DFT results

r2SCAN with HSE06 band edges run on cubic Y2O3 [Ia-3, No. 206], point defect Pt_Y, substitutional on Wyckoff letter d (multiplicity 24), surrounded by 6 oxygen atoms averaging 2.28 Å away (remark: spin-orbit coupling matters here, and is left out; less sure for a partly filled d or f shell; a charge may not be stable; the host's gap may be too narrow) finished: transition level above valence band (+1/0) = 2.60 eV, transition level below conduction band (+1/0) = 3.06 eV, transition level above valence band (0/-1) = 2.64 eV, transition level below conduction band (0/-1) = 3.02 eV
transition-state theory on HSE06-D3(BJ)//r2SCAN+rVV10 run on a-Si3N4 surface bearing 4.3 NH2 groups and 4.3 NH groups per nm², reaction N-H* + Ru(tmm)(CO)3 → N-Ru(CO)3(tmm·H)* (Ru(tmm)(CO)3 = tricarbonyl(trimethylenemethane)ruthenium) at a full inhibitor layer of butanoic acid (bound by nPrCOOH + NH2* → C4H7O2* + NH3; 4.3 per nm²), less one molecule per cell,, 1.16 nm² supercell, gas pressure 10 Pa (remark: not checked against measurements; its edge-sharing tetrahedra may be unusually reactive; no saddle was found; one patch of a glass that a learned potential made; the product can fall back, so it assumes a further step that takes 1 s; the products lie above the transition state; the slab has a lower form; with estimated vibrations) finished: log10 of the net rate per site in s⁻¹, ignoring competing reactions (150 °C) = -32.0, log10 of the net rate per site in s⁻¹, ignoring competing reactions (250 °C) = -28.5, log10 of the net rate per site in s⁻¹, ignoring competing reactions (350 °C) = -26.1
r2SCAN + harmonic transition-state theory run on RuO2 [P4_2/mnm, No. 136], H_i migration, w/o tunneling, ∥ [001] (fastest axis), P_H2 = 1 bar, hypothetical dilute solid solution with no compound formed (remark: not checked against measurements; run without spin, though r2SCAN would give the crystal moments) finished: log10 of the permeability in atoms/(m s) (400 °C) = 14.6, log10 of the permeability in atoms/(m s) (800 °C) = 16.5
transition-state theory on rev-vdW-DF2//r2SCAN+rVV10 run on hydroxylated α-Al2O3(0001), with 15.3 bridging OH per nm², reaction O-H* + ZrCl4 → O-ZrCl3* + HCl (first ligand exchange), 1.37 nm² cell (remark: r2SCAN+rVV10 missed its lab check on barriers) finished: log10 of the rate constant of crossing the barrier in s⁻¹ (from the adsorbed state, 100 °C) = 0.4, log10 of the rate constant of crossing the barrier in s⁻¹ (from the adsorbed state, 200 °C) = 3.1, log10 of the rate constant of crossing the barrier in s⁻¹ (from the adsorbed state, 300 °C) = 4.8, log10 of the rate constant of crossing the barrier in s⁻¹ (from the adsorbed state, 400 °C) = 6.1
HSE run on low-density amorphous InGaZnO4 (4.75 g/cm³) with one O atom replaced by N, threefold O site in the pristine host with Ga at 1.80 Å and Zn at 1.91 and 2.10 Å, E_F = E_C, ½N2 and ½O2 as references (remark: a learned potential made the glass; not checked against measurements, and a related check on crystals missed; one site in one model) finished: formation energy (charge +1) = 5.89 eV, formation energy (charge -1) = 3.92 eV
rev-vdW-DF2//r2SCAN+rVV10 run on clean Ru(0001), HfI4 adsorbed on a full inhibitor layer of butanethiol (bound by BuSH → C4H9S* + ½ H2; 5.7 per nm²), less one molecule per cell,, supercell area of 1.57 nm² (remark: not checked against measurements; it binds more strongly between the inhibitors) finished: molecular adsorption energy (negative if bound) = -0.64 eV
HISS run on substitutional N on the O site in amorphous In-Ga-O (In:Ga = 3:1), on a threefold-coordinated O site with Ga (1.93, 1.93 Å) and In (2.13 Å) neighbors in the pristine host (remark: a learned potential made the glass; not checked against measurements, and a related check on crystals missed; a single hole may be bound too weakly; one site in one model) finished: effective correlation energy U = -0.08 eV
DD-r2SCAN run on monoclinic HfO2, point defect Ir_Hf, N↑ − N↓ equivalent to 1 μB at q = -2 and 0 μB at q = -3 (remark: one charge is never the lowest (negative U); such values missed their lab check) finished: emission width at 0 K (electron capture at charge -2) = 0.49 eV
rev-vdW-DF2//PBE0-D3(BJ) run on gas-phase reaction Si(CH3)3(N(C(CH3)(NCH(CH3)2))(CH(CH3)2)) → Si(CH3)3(NHCH(CH3)2) + CH3CH(CH3)NCCH2 (remark: not checked against measurements) finished: reaction enthalpy at 298 K = 109.8 kJ/mol
B3LYP-D4/C-PCM with no outer waters run on [WO2(C3H3O4)(OH)(H2O)]⁰(aq), distorted octahedral, singlet, ligand bound by 2 carboxyl O, protonated at carboxyl O; ligand, in any protonation state: malonate finished: highest harmonic wavenumber = 3815 cm-1
r²SCAN run on In-Ga-Zn oxide (amorphous, 1:1:2 metal atomic ratio), O atom (neighbours Zn at 1.95 Å (which has 4 O), Zn at 2.00 Å (4 O), Zn at 2.04 Å (4 O), Zn at 2.07 Å (4 O)), pristine, quenched model 6 (remark: not checked against measurements; a learned potential made the glass) finished: initial-state O 1s binding-energy shift (relative to its element's mean in the defect-free film) = 0.25 eV
r2SCAN+rVV10 run on α-cristobalite SiO2(101) with 2.4 OSiMe3 and 2.4 OH per nm², C atom (in C7H6O; bonded to H and 2 C; one of 5 alike) of reacted benzaldehyde (turned into C8H9O (with CH3 from the slab, on Si)), coverage 0.61 per nm² (remark: one of several forms of this termination; other products may be lower) finished: bond length C-H = 1.08 Å, bond length C-C = 1.39 Å, height above the adsorbate-free surface's top heavy atom = -0.2 Å
LAK on r2SCAN geometries run on amorphous indium-zinc oxide (1:1 In:Zn), Zn atom (bonded to 4 O and 1 H; to 4 O without the defect; 1.84 Å from the defect) at interstitial H (charge -1; as H on metal; nearest metals Zn at 1.7 Å, Zn at 1.8 Å, In at 2.2 Å, Zn at 3.3 Å and Zn at 3.3 Å) (remark: such values missed their lab check; a learned potential made the glass; usually not the lowest form at this charge; includes a lasting rearrangement of the glass; the sign means little, as η is near 1) finished: quadrupole coupling C_Q of ⁶⁷Zn = 26.8 MHz
PBE0-D3(BJ)//ωB97X-D3(BJ) run on gas-phase dissociative electron attachment e⁻ + SiH(NHtBu)2 → SiH(NHtBu)⁻ + NHtBu (remark: not checked against measurements) finished: thermochemical threshold energy at 0 K = 2.42 eV
r2SCAN+rVV10 run on clean Rh(111), C atom (in CO; bonded to O, and to 3 Rh of the surface) of reacted COS (split into CO (on Rh) and S (on Rh)), areal coverage of 1.01 per square nanometer (remark: other products may be lower) finished: bond length C-O = 1.18 Å, shortest bond length C-Rh (to the surface) = 2.06 Å, longest bond length C-Rh (to the surface) = 2.07 Å, height above the adsorbate-free surface's top heavy atom = 1.4 Å
RPBE ΔSCF on r2SCAN+rVV10 geometries run on clean W(110), C atom (bonded to 2 H and 2 C; C-C 1.52 Å; one of 3 alike) of intact adsorbed HexSH, areal coverage of 0.88 per square nanometer (remark: its lab check passed, but had no case like this; at best metastable, as a reacted form is lower) finished: core-level C 1s binding energy (from the Fermi level, calibrated to one measured line) = 284.73 eV
r2SCAN ΔSCF on r2SCAN+rVV10 geometries run on clean hexagonal La2O3(0001), O atom (in C2H3O2; bonded to C, and to 2 La of the surface; one of 2 alike) of reacted acetic acid (split into C2H3O2 (on La) and H (on O)), areal coverage of 0.83 per square nanometer (remark: its lab check passed, but had no case like this; other products may be lower; a little less sure, as it converged slowly) finished: core-level O 1s binding energy (from the vacuum level of the adsorbate-free surface, calibrated to one measured line) = 536.31 eV
RPBE//rev-vdW-DF2 run on CH3NCH/HfSi(210) adsorption system (Si-terminated surface, crystal axes chosen so that b < c < a) (remark: the same calculation in rev-vdW-DF2 missed its lab check) finished: formation energy (against CH4(g), NH3(g) and H2(g)) = 2.93 eV
PBEsol (partly with r2SCAN force constants) + T-matrix and Boltzmann transport run on bixbyite In2O3, point defect Au_In, S6 site of the In sublattice, net charge +2, 1x10^20 defects per cm^3, ignoring scattering by free electrons and holes (remark: the same calculation in r2SCAN missed its lab check on dopants that give free carriers; the defect's scattering is probably a little low) finished: mean phonon-defect scattering rate (0.5 THz) = 0.052 ns⁻¹, mean phonon-defect scattering rate (1 THz) = 0.73 ns⁻¹, mean phonon-defect scattering rate (1.5 THz) = 3.3 ns⁻¹, mean phonon-defect scattering rate (2 THz) = 11 ns⁻¹, mean phonon-defect scattering rate (3 THz) = 34 ns⁻¹, mean phonon-defect scattering rate (4 THz) = 46 ns⁻¹
PBEsol on r2SCAN geometries run on Nb4N3 [I4/mmm, No. 139], copper diffusion via vacancies, on the Nb sublattice, in a pair with one Nb vacancy (remark: not checked against measurements) finished: solute-vacancy binding energy (positive if they attract) = 0.15 eV
ωB97M-V//ωB97X-D3(BJ) run on gas-phase dissociation ScMe2(OH)⁻ → ScMe2 + OH⁻ (remark: not checked against measurements) finished: dissociation energy at 0 K = 4.22 eV
GGA-PBEsol run on Be-substituted rocksalt MgO (2 Be_Mg per 16-f.u. cell), one quasi-random cell, (111) film at 0% biaxial strain, space group Cm, pseudocubic axes a ≤ b ≤ c, single domain at 0 K and fixed strain (remark: the same calculation in r2SCAN+rVV10 missed its lab check; r2SCAN+rVV10 misses the rise in permittivity seen in real (Be,Mg)O films) finished: mean static permittivity = 10.3, static permittivity normal to the film = 10.1, static permittivity along a = 10.1, static permittivity along b = 10.1, static permittivity along c = 10.9
B2GP-PLYP-D3(BJ)//ωB97X-D3(BJ) run on gas-phase ion-pair formation e⁻ + RhMe(CO) → RhMe⁻ + CO⁺ + e⁻ (remark: not checked against measurements; spin-contaminated) finished: thermochemical threshold energy at 0 K = 15.72 eV
ωB97M-V//ωB97X-D3(BJ) run on gas-phase dissociative ionization e⁻ + SnMe3(NH2) → SnMe3⁺ + NH2 + 2 e⁻ (remark: not checked against measurements) finished: thermochemical threshold energy at 0 K = 9.61 eV